Computed values

With GGA-PBE, we obtain for intermetallic CoAgAl (space group P3m1) ((0001)-plane biaxial strain: +0.8%) a lattice strain perpendicular to the (0001) planes of -0.682 %.

Calculations on intermetallic Sn₄CuAu₃ (space group P3̄m1) ((0001)-plane biaxial strain: -1%) with GGA-PBE yield a lattice strain perpendicular to the (0001) planes of 0.682 %.

With PBE+D3(BJ), we obtain for S₃SeTaW (space group P3m1) ((0001)-plane biaxial strain: -0.5%) a lattice strain perpendicular to the (0001) planes of 0.110 %.

With rev-vdW-DF2, we obtain for the tungsten molybdenum telluride WMoTe₄ (space group P3̄m1) ((0001)-plane biaxial strain: +1.5%) a lattice strain perpendicular to the (0001) planes of -0.856 %.

Calculations on GaIn₃SSe₃ (space group P3m1) ((0001)-plane biaxial strain: -1%) with PBE+D3(BJ) yield a lattice strain perpendicular to the (0001) planes of 0.538 %.

With PBE+D3(BJ), we obtain for WMo2ReSe8 (space group P-6m2) (+2% biaxial strain in the (0001) plane) a lattice strain perpendicular to the (0001) planes of -0.970 %.

Calculations on the indium aluminum gallium oxide In₂AlGaO₆ (space group R3) ((0001)-plane biaxial strain: -1.2%) with GGA-PBE yield a lattice strain perpendicular to the (0001) planes of 1.005 %.

Calculations on the gallium aluminum phosphide Ga₂AlP₃ (space group P3m1) ((0001)-plane biaxial strain: +1%) with GGA-PBEsol yield a lattice strain perpendicular to the (0001) planes of -0.476 %.

With GGA-PBE, we obtain for the hafnium zirconium carbide Hf₄ZrC₅ (space group R3̄m) ((0001)-plane biaxial strain: +2%) a lattice strain perpendicular to the (0001) planes of -1.064 %.

With r²SCAN+D3(BJ), we obtain for Mo₂S₃Te (space group P3m1) ((0001)-plane biaxial strain: -3%) a lattice strain perpendicular to the (0001) planes of 1.225 %.

With GGA-PBEsol, we obtain for wurtzite GaN (space group P63mc) (+0.75% biaxial strain in the (0001) plane) a lattice strain perpendicular to the (0001) planes of -0.357 %.

Calculations on the iron bromide FeBr₃ (space group R3̄) ((0001)-plane biaxial strain: +2.4%) with rVV10 yield a lattice strain perpendicular to the (0001) planes of -1.246 %.

Calculations on hexagonal diamond Si (space group P63/mmc) (+3.6% biaxial strain in the (0001) plane) with GGA-PBEsol yield a lattice strain perpendicular to the (0001) planes of -1.120 %.

With GGA-PBE, we obtain for hexagonal TeZn (space group P6₃mc) ((0001)-plane biaxial strain: -0.5%) a lattice strain perpendicular to the (0001) planes of 0.256 %.

Calculations on MoVS3Se (space group P3m1) (-3.6% biaxial strain in the (0001) plane) with PBE+D3(BJ) yield a lattice strain perpendicular to the (0001) planes of 1.620 %.

Calculations on RuIr3O8 (space group R-3) (-2.4% biaxial strain in the (0001) plane) with GGA-PBE yield a lattice strain perpendicular to the (0001) planes of 1.749 %.

Calculations on CdCl2-type Cl₂Ni ((0001)-plane biaxial strain: +2%) with r²SCAN+rVV10 yield a lattice strain perpendicular to the (0001) planes of -1.312 %.

Calculations on TaGe2Sb (space group R3m) (+1% biaxial strain in the (0001) plane) with r²SCAN yield a lattice strain perpendicular to the (0001) planes of -0.594 %.

Calculations on V2SiN2S2 (space group P-6m2) (-0.8% biaxial strain in the (0001) plane) with GGA-PBE yield a lattice strain perpendicular to the (0001) planes of 0.300 %.

Calculations on NiZnSe2 (space group R-3m) (-1.6% biaxial strain in the (0001) plane) with GGA-PBE yield a lattice strain perpendicular to the (0001) planes of 1.639 %.

With DFT-LDA, we obtain for GaAlAsSb (space group P3m1) (+1% biaxial strain in the (0001) plane) a lattice strain perpendicular to the (0001) planes of -0.429 %.

Calculations on CPtSiSn (space group P3m1) ((0001)-plane biaxial strain: +0.75%) with rev-vdW-DF2 yield a lattice strain perpendicular to the (0001) planes of -0.418 %.

Calculations on the titanium niobium vanadium nitride Ti₂Nb₂VN₅ (space group R3m) ((0001)-plane biaxial strain: +0.5%) with DFT-LDA yield a lattice strain perpendicular to the (0001) planes of -0.458 %.

With rev-vdW-DF2, we obtain for SeTe₃VW (space group P3m1) ((0001)-plane biaxial strain: +2.4%) a lattice strain perpendicular to the (0001) planes of -1.223 %.